Simulation summary

LuMoO4Br (001) (P-1), outermost layer O, subsurface Br and Mo, from the bulk band edges by DFT (r2SCAN) => IP 7.93 eV